Computed values

cubic PdSnS [P2<sub>1</sub>3, no. 198], neutral antisite S on the Pd sublattice, 24-atom cell, from the pure elements by TPSS => E<sub>f</sub> 0.99 eV
trigonal RbScGeBr<sub>6</sub> [P312, no. 149] by DFT-PBEsol => lowest zone-centre optic mode frequency (negative when imaginary) 21.50 cm^-1